Simulation summary

Q: What does PBEsol on HSE06 geometries give for Al on Si's site next to interstitial O in beta-Si3N4 (P63/m) (charge 0, spin 1/2, about C1 symmetry, nucleus: Si with 4 N at 1.70 to 1.78 Å, 2.43 Å from the atom with the most spin)?
A: The net spin on the atom (in its Voronoi cell) is 0.002 electrons.

Q: What does r2SCAN on HSE06 geometries give for interstitial Mo in monoclinic HfO2 (P21/c) (charge -3, spin 1/2, about C1 symmetry, nucleus: Hf with 7 O at 2.10 to 2.28 Å and 1 Mo at 2.55 Å, 2.55 Å from the atom with the most spin) (remark: this charge is never the stable one)?
A: The net spin on the atom (in its Voronoi cell) is 0.164 electrons.

Task: estimate the r2SCAN on HSE06 geometries result for a vacancy–antimony defect pair (V_Si–Sb_Si) in c-Si (charge -2, spin 1/2, about D3d symmetry, nucleus: Si with 4 Si at 2.36 to 2.38 Å, 3.95 Å from the atom with the most spin, mean of 6 alike) (remark: probably depends on the cell's size; sensitive to the k-mesh).
Answer: net spin on the atom (in its Voronoi cell) 0.010 electrons

Q: What does PBEsol on HSE06 geometries give for a nitrogen-on-oxygen substitution (N_O) in quartz (SiO2) (No. 154) (charge 0, spin 1/2, about C1 symmetry, nucleus: Si with 3 O at 1.61 to 1.62 Å and 1 N at 1.70 Å, 1.7 Å from the atom with the most spin, mean of 2 alike)?
A: The net spin on the atom (in its Voronoi cell) is 0.008 electrons.

Q: What does PBEsol on HSE06 geometries give for a fluorine–vacancy defect pair (F_i–V_Si) in 4H-SiC (4H polytype, charge -2, spin 1/2, on the quasi-cubic site of Si, about Cs symmetry, nucleus: Si with 4 C at 1.83 to 1.90 Å, 1.83 Å from the atom with the most spin)?
A: The net spin on the atom (in its Voronoi cell) is 0.019 electrons.